Task: estimate the ωB97M-V//ωB97X-D3(BJ) result for the gas-phase dissociative electron attachment e⁻ + CH2(SiCl3)2 → SiCl3CH2SiCl2⁻ + Cl (parent molecule: bis(trichlorosilyl)methane) (remark: not checked against measurements).
Answer: thermochemical threshold energy at 0 K 2.02 eV

Task: estimate the binary-encounter-Bethe (BEB) theory on Hartree-Fock orbitals with an ωB97M-V threshold result for gaseous Htriaz (name: 1,3-diisopropyltriazene) (remark: not checked against measurements).
Answer: electron-impact ionization rate coefficient (Maxwellian electrons, kT = 2 eV) 4.1e-16 m³/s, electron-impact ionization rate coefficient (Maxwellian electrons, kT = 3 eV) 3.3e-15 m³/s, electron-impact ionization rate coefficient (Maxwellian electrons, kT = 5 eV) 2.3e-14 m³/s and electron-impact ionization rate coefficient (Maxwellian electrons, kT = 10 eV) 1.3e-13 m³/s

Task: estimate the HSE result for L12 PtCu₃ (cell and coordinates from the r²SCAN meta-GGA).
Answer: product ρλ of resistivity and mean free path (constant mean free path) 9.48 ×10⁻¹⁶ Ω m²

Q: What does HSE06 ΔSCF on r2SCAN+rVV10 geometries give for an S atom (in C2H5S; bonded to C, and to Zr of the surface; accepting 2 H bonds from O) of reacted EtSH (split into C2H5S (on Zr) and H (on O)) on hydroxylated monoclinic ZrO2(-111), with 4.5 bridging OH per nm² (coverage 0.75 per nm²) (remark: its lab check passed, but had no case like this; other products may be lower)?
A: The core-level S 2p3/2 binding energy (from the vacuum level of the adsorbate-free surface, calibrated to one measured line) is 166.03 eV.

Task: estimate the HSE result for a substitutional N impurity at the Ge site (NGe) in zinc-blende GeSi (remark: this method missed its lab check).
Answer: transition level above valence band (0/-1) 0.80 eV and transition level below conduction band (0/-1) 0.29 eV

Q: What does GGA-PBEsol give for the band of the antisymmetric Mo-O stretch of O bonded to In and Mo (2 modes per cell) at the reacting site after the step O-H* + MoO2Cl2 → O-MoO2Cl* + HCl on hydroxylated cubic bixbyite In₂O₃(111) at a bridging OH coverage of 3.4 per nm² (1.8 nm² per periodic cell) (remark: not checked against measurements; noisy force constants; the product may have lower forms; rough, from few k-points)?
A: The infrared intensity (per cell, summed over both in-plane directions) is 900 km/mol.

Q: What does PBEsol ΔSCF on HSE06 geometries give for the mean line of the regular O atoms inside the amorphous SiO2 on the channel's lower face in a stack of Al₂O₃/SiO₂ gate stack on Si(001) (remark: one small model of the interface; includes this model's interface dipole)?
A: The core-level O 1s binding energy (from the valence band maximum of Si, calibrated to one measured line) is 532.48 eV.

Q: What does LAK on r2SCAN geometries give for an O atom (bonded to 1 In, 1 Ga and 1 Zn; 2.49 Å from the defect) at an O vacancy holding two H (charge 0; as two H on metals; the missing O was bonded to 1 Ga and 2 Zn; nearest metals Zn at 1.7 Å, Ga at 2.2 Å, Zn at 2.6 Å, Zn at 3.3 Å and Ga at 3.7 Å) in amorphous InGaZnO4 of low density (5.53 g/cm³) (remark: such values missed their lab check; a learned potential made the glass; includes a lasting rearrangement of the glass)?
A: The quadrupole coupling C_Q of ¹⁷O is 5.33 MHz.

Task: estimate the HSE06-D3(BJ)//r2SCAN+rVV10 result for the etch step (*N)2SiF2 + COF2(g) → (*N)SiF3 + *N(COF) (COF2 breaking the Si-N back bond; once the site has reacted with 1 HF) on Si₃N₄ (amorphous, surface F: 4.3 nm⁻², surface NH: 4.3 nm⁻²) (attack on the 1.72 Å bond of the Si with pre-reaction bonds to F (1.58, 1.58 Å) and N (1.72, 1.74 Å), in a cell of 1.16 nm²) (remark: not checked against measurements; its edge-sharing tetrahedra may be unusually reactive; one patch of a glass that a learned potential made; one site of one small amorphous model; the surface is metastable, as it has a lower form).
Answer: reaction energy (from the separated reactants to the product) -1.10 eV

Task: estimate the RPA on r2SCAN's orbitals result for an extra Li atom in H-free amorphous silicon oxycarbide with 9% C (charge state +1, averaged over cells) (remark: not checked against measurements; the glass is a bond-switching model; from 1 of 3 cells).
Answer: change from r2SCAN in the barrier to migrate 10 Å from its lowest site 0.01 eV

Q: What does DFT-LDA give for ZrO₂:(Al,Ta) in the polar Pca2₁ phase, on 12.5% and 12.5% of cation sites respectively (σ = 0, Zr₂₄Al₄Ta₄O₆₄ SQS (one configuration), monodomain, direction 1 = longest axis, direction 3 = +P defined from the fluorite structure) (remark: not checked against measurements)?
A: The piezoelectric constant d33,f of a clamped film (along c) is -4.08 pm/V.

Task: estimate the r2SCAN+rVV10 result for GaMe3 adsorbed on amorphous Si2N2O with 1.7 NH2, 3.4 OH and 3.4 NH per nm² (undissociated, 0.85 molecules/nm²) (remark: not checked against measurements; one small patch, and a learned potential made the glass; the surface is metastable, as it has a lower form).
Answer: adsorption energy (negative if bound) -1.00 eV

Q: What does RPBE-D3//r2SCAN+rVV10 give for AlMe3 adsorbed on bare Si(100), with buckled dimers (p(2×2)) (coverage 0.85 per nm², reacted: split into AlC2H6 (on Si) and CH3 (on Si), 1 Al-C bond opened) (remark: the same calculation in r2SCAN+rVV10 missed its lab check)?
A: The reactive adsorption energy (against half a free Al2Me6 molecule) is -1.99 eV.

Q: What does r²SCAN give for Hf solute at the Σ3 (111)[11̄0] STGB in fcc Cu (on an Cu site in the boundary plane, one solute per 0.66 nm²) (remark: this method missed its lab check)?
A: The segregation energy from a substitutional site in bulk Cu (negative if bound) is 0.08 eV.

Q: What does r²SCAN give for Co at the Cu(111)/3C-SiC(111) coincidence interface with Si-terminated SiC (Γ = 1/0.72 atoms/nm², 13:9 interface supercell, twisted by 13.9°, SiC lattice strained -1.4% and -1.4%) (remark: not checked against measurements; an idealized interface, with no sites tried inside the SiC; the conductor would break within itself first; includes a transfer of charge that parted faces wouldn't have)?
A: The free-surface segregation energy from a substitutional site in bulk Cu (negative if bound) (solute on the SiC fracture surface) is -0.02 eV.

Task: estimate the r²SCAN result for an As vacancy (VAs) in ZB GaAs (net magnetization 0 μB (q = +3), 1 μB (q = +2)) (remark: one charge is never the lowest (negative U); one charge would lose its carrier to a band; such energies were too low in their lab check).
Answer: vertical emission energy if radiative (electron capture at charge +3) 0.67 eV and vertical photoionization energy (hole release from charge +3) 0.28 eV

Task: estimate the HSE06 on r2SCAN geometries result for an O atom (bonded to 4 In; 3.90 Å from the defect) at an O vacancy (charge 0; the missing O was bonded to 4 In; nearest metals In at 1.8 Å, In at 2.2 Å, In at 2.3 Å, In at 2.5 Å and In at 3.7 Å) in amorphous 5:1:3 indium-gallium-zinc oxide (remark: such values missed their lab check; a learned potential made the glass).
Answer: quadrupole coupling C_Q of ¹⁷O 2.32 MHz

Task: estimate the LC-ωPBE-D3(BJ)/SMD//B3LYP-D4 result for the aqueous reaction Si(OSiH₃)₃-NHSiH₃ + H2O (Si-N bond cleavage, silicon oxynitride cluster model) (associative reaction in pure water with 3 more waters included explicitly, alternative to the lowest route found) (remark: this method missed its lab check; ωB97M-V's Si-N barriers are far below those from measured etch rates).
Answer: Gibbs energy barrier at 25 °C (largest rise from the reactants or any minimum reached first) 83.4 kJ/mol

Task: estimate the r2SCAN+rVV10 result for wurtzite GaN with Zn on 4.17% of the cation sites and Ta on 2.08% of the cation sites (stress-free, one quasi-random Ga45Zn2TaN48 cell, uniform polarization reversal through the layered hexagonal structure) (remark: this method missed its lab check; real films switch at far lower fields).
Answer: intrinsic coercive field from the path's steepest slope (forward) 37.1 MV/cm and intrinsic coercive field from the path's steepest slope (backward) 37.0 MV/cm

Task: estimate the LAK on r2SCAN geometries result for the O atom (of those within 4 Å) whose 1s level changes most at an O vacancy holding one H (charge +1) in amorphous Ga-Zn mixed oxide with a molar Ga-to-Zn ratio of 1:2 (remark: such values missed their lab check; a learned potential made the glass; some sites include a lasting rearrangement of the glass).
Answer: size of the quadrupole coupling C_Q of ¹⁷O (mean over 5 sites) 3.17 MHz, size of the quadrupole coupling C_Q of ¹⁷O (lowest of 5 sites) 1.71 MHz, size of the quadrupole coupling C_Q of ¹⁷O (highest of 5 sites) 5.55 MHz and scatter (1σ) of the size of the quadrupole coupling C_Q of ¹⁷O (over 5 sites) 1.63 MHz

Task: estimate the scalar-relativistic r2SCAN result for a single gas-phase pair of neutral N and Au atoms (lowest state identified, negative values mean the gold end is negative).
Answer: dipole moment (1.8 Å apart) 2.18 D

Q: What does HSE06-D3(BJ)//r2SCAN+rVV10 with a ωB97M-V cluster correction give for the etch step (*Ge)2(*GeH)GeH + H2O(g) → (*Ge)2GeH(OH) + *GeH2 (H2O breaking the Ge-Ge dimer bond) on Ge(100)-(2×1), with one H on each dimer atom (1.28 nm² cell) (remark: r2SCAN+rVV10 missed its lab check on barriers)?
A: The activation barrier (from the adsorbed state) is 1.45 eV, the transition-state energy (relative to the separated reactants) is 1.26 eV, the reverse barrier is 1.23 eV and the overall barrier (largest rise from any state to a later one) is 1.45 eV.

Task: estimate the HSE result for YRh₅ in P6/mmm (remark: not checked against measurements; the lattice has imaginary phonons at 295 K in one or more functionals).
Answer: product ρλ of resistivity and mean free path (constant mean free path, along a) 9.14 ×10⁻¹⁶ Ω m², product ρλ of resistivity and mean free path (constant mean free path, along c) 5.10 ×10⁻¹⁶ Ω m² and product ρλ of resistivity and mean free path (constant mean free path, averaged over directions) 7.23 ×10⁻¹⁶ Ω m²

Task: estimate the CCSD(T)//ωB97X-D3(BJ) result for the Rh(CO)⁻ + PF₃ channel of dissociative attachment to Rh(CO)(PF₃) in the gas phase (remark: not checked against measurements; some of this molecule's thresholds have a large triples correction).
Answer: thermochemical threshold energy at 0 K 0.11 eV